Simulation summary

- ScCu2Sn2 [I4/mmm]: r2SCAN meta-GGA DOS at the Fermi level (SOC included) 0.27 per eV per atom
- La2CuAu3Al4 [P-4m2]: r2SCAN meta-GGA DOS at the Fermi level (SOC included) 0.53 per eV per atom
- PtPdZr₂ [Amm2]: r2SCAN meta-GGA DOS at the Fermi level (SOC included) 0.42 per eV per atom
- Ga₃NiCo₂Hf₃ [P6̄2m]: r2SCAN meta-GGA DOS at the Fermi level (SOC included) 0.49 per eV per atom
- Ba2Au2Sn [C2/c]: r2SCAN meta-GGA DOS at the Fermi level (SOC included) 0.20 per eV per atom
- Al₃IrHf₂ [R3̄m]: r2SCAN meta-GGA DOS at the Fermi level (SOC included) 0.48 per eV per atom, cohesive energy with SOC 5.66 eV/atom
- IrPd2Sn4 [R-3m]: r2SCAN meta-GGA DOS at the Fermi level (SOC included) 0.34 per eV per atom
- Ir₂Ca₃C [C2/c]: r2SCAN meta-GGA DOS at the Fermi level (SOC included) 0.48 per eV per atom, cohesive energy with SOC 4.85 eV/atom
- Ir₃Sc₂Si₅ [Ibam]: r2SCAN meta-GGA DOS at the Fermi level (SOC included) 0.35 per eV per atom, cohesive energy with SOC 5.96 eV/atom
- SnAg₃Ba [I4mm]: r2SCAN meta-GGA DOS at the Fermi level (SOC included) 0.36 per eV per atom
- Sn₃RhCa₃ [C2/m]: r2SCAN meta-GGA DOS at the Fermi level (SOC included) 0.45 per eV per atom
- SnPb₃Zr₅ [P6₃/mcm]: r2SCAN meta-GGA DOS at the Fermi level (SOC included) 0.50 per eV per atom
- Sn₂La₆TeSe₃ [C2/m]: r2SCAN+rVV10 DOS at the Fermi level (SOC included) 0.39 per eV per atom
- RuCu₂Pb₂Sr₂O₈Cl [P4/mmm]: r2SCAN meta-GGA DOS at the Fermi level (SOC included) 0.015 per eV per atom
- Al₂Au₃Ca [Pnma]: r2SCAN meta-GGA DOS at the Fermi level (SOC included) 0.38 per eV per atom
- La2Mg4PtCu [Amm2]: r2SCAN meta-GGA DOS at the Fermi level (SOC included) 0.50 per eV per atom, cohesive energy with SOC 3.40 eV/atom
- SnAg₅Pd₆ [P2/m]: r2SCAN meta-GGA DOS at the Fermi level (SOC included) 0.22 per eV per atom
- LiHgCdF6 [P312]: r2SCAN meta-GGA DOS at the Fermi level (SOC included) 0.19 per eV per atom
- GaY₆Sb₂ [P6̄2m]: r2SCAN+rVV10 DOS at the Fermi level (SOC included) 0.75 per eV per atom
- Sn₁₂SrBa₃ [Pmm2]: r2SCAN meta-GGA DOS at the Fermi level (SOC included) 0.38 per eV per atom
- GaIr₄La₂Sb₃ [P4̄m2]: r2SCAN meta-GGA DOS at the Fermi level (SOC included) 0.56 per eV per atom
- YSc2CBi [P4/mmm]: r2SCAN meta-GGA DOS at the Fermi level (SOC included) 0.66 per eV per atom
- Pb₃FeZr₅ [P6₃/mcm]: r2SCAN meta-GGA DOS at the Fermi level (SOC included) 0.64 per eV per atom
- InAuCu₂ [Pmmn]: r2SCAN meta-GGA DOS at the Fermi level (SOC included) 0.29 per eV per atom
- Ti₈PdSi₂Bi₄ [I4̄2m]: r2SCAN meta-GGA DOS at the Fermi level (SOC included) 0.73 per eV per atom
- CuTl₂BrCl₃ [Immm]: r2SCAN+rVV10 DOS at the Fermi level (SOC included) 0.14 per eV per atom
- IrLaAs₂ [R3̄m]: r2SCAN meta-GGA DOS at the Fermi level (SOC included) 0.002 per eV per atom
- AuY₃ [Pnma]: r2SCAN meta-GGA DOS at the Fermi level (SOC included) 0.93 per eV per atom
- Ca2SnBi5 [Imm2]: r2SCAN+rVV10 DOS at the Fermi level (SOC included) 0.45 per eV per atom
- PdIr₄V₅ [P4/mmm]: r2SCAN meta-GGA DOS at the Fermi level (SOC included) 0.98 per eV per atom
- AlAu₆Zr₂ [C2/m]: r2SCAN meta-GGA DOS at the Fermi level (SOC included) 0.26 per eV per atom
- Ir₂U [Fd3̄m]: r2SCAN meta-GGA DOS at the Fermi level (SOC included) 1.33 per eV per atom